First-principles data

Q: What does HISS give for the (100) surface of CaPtPdGa2 (P4/nmm) (6.1 Å film)?
A: The calculated band gap is 0.00 eV.

Task: estimate the SevenNet-l3i5 (machine-learned potential) result for the (11-20) surface of SrCuO6I (P312) (5.1 Å film).
Answer: E_surf 0.77 J/m2

Q: What does DFT (r2SCAN) give for a neutral missing iridium atom in MgScIrPt intermetallic (P4mm, tetragonal) (supercell size: 32 atoms, reference: pure elements)?
A: The formation energy E_f is 1.69 eV.

Task: estimate the hybrid DFT (HSE06) result for a (010)-oriented surface of potassium nickel sulfide K2Ni3S4 (Fddd, orthorhombic) (5.0 Å thin film).
Answer: net spin moment 0.22 μB per atom

Task: estimate the DFT (r2SCAN) result for sulfur on the phosphorus site in ordered InP0.25As0.75 (Pm, monoclinic) (1/4 substitution) (remark: doubtful).
Answer: ΔE_sub -0.10 eV

Q: What does SevenNet-l3i5 (machine-learned potential) give for nitrogen on the oxygen site in infinite-layer barium cuprate (1/16 substitution)?
A: The ΔE_sub is 4.07 eV.

Q: What does DFT (PBEsol) give for zirconium on the bismuth site in a sheet of magnesium bismuth telluride MgBi2Te4 (1/8 substitution) (remark: doubtful: it includes the strain energy of another functional's geometry)?
A: The ΔE_sub is -0.96 eV.

Task: estimate the DFT (PBEsol) result for a neutral missing selenium atom (next to 2 Cd, 1 Hg and 1 Zn) in cadmium mercury zinc selenide Cd3HgZn2Se6 (Cm, monoclinic) (supercell size: 36 atoms, reference: pure elements).
Answer: formation energy E_f 1.84 eV

Task: estimate the DFT (r2SCAN) result for zinc on the indium site in MgSc2In intermetallic (Cmcm, orthorhombic) (1/12 substitution).
Answer: lattice parameter along the a axis 6.762 Å, cell length b 10.37 Å, unit-cell edge length c 5.080 Å, ⟨d⟩ from the doped site to its 12 NNs 3.124 Å and atomic volume change ΔΩ/Ω_0 -0.670 %

Task: estimate the DFT (r2SCAN) result for a neutral missing tin atom (site 2 of 3) in SrNb6Sn6 intermetallic (P6/mmm, hexagonal) (26 atoms/cell).
Answer: average outward relaxation of the first-neighbor shell around the defect -0.057 Å and maximum displacement of a host atom from its unrelaxed position 0.145 Å

Task: estimate the DD-r²SCANH result for ruthenium on the hafnium site in hafnium orthosilicate (HfSiO4) (I41/amd, tetragonal) (1/8 substitution).
Answer: calculated E_LUMO − E_HOMO 4.282 eV, total spin moment per cell 4 Bohr magnetons and largest single-site spin moment (m_max) 2.785 Bohr magnetons

Task: estimate the DFT (PBEsol) result for a (111)-oriented surface of La6CSb2 (Fm-3m, cubic) (5.8 Å thin film).
Answer: work function φ 2.83 eV

Task: estimate the DFT (r2SCAN) result for a neutral missing cobalt atom in barium uranium cobalt sulfide Ba2UCoS6 (Fm-3m, cubic) (supercell size: 40 atoms, reference: pure elements) (remark: doubtful: it includes the strain energy of another functional's geometry).
Answer: formation energy E_f 2.45 eV

Q: What does PBEsol+DMFT give for D03-ordered triiron aluminide?
A: The largest screened d-shell local moment in the paramagnetic phase is 2.207 Bohr magnetons and the largest instantaneous d-shell magnetic moment is 2.537 Bohr magnetons.

Q: What does hybrid DFT (HSE06) give for tin on the silicon site in monoclinic Pt3Si (1/8 substitution)?
A: The N(E) within ~0.4 eV of E_F is 0.208 states/eV per atom.

Task: estimate the DFT (r2SCAN) result for LaRuIn intermetallic (P-62m, hexagonal).
Answer: cell volume per atom 22.9 A^3/atom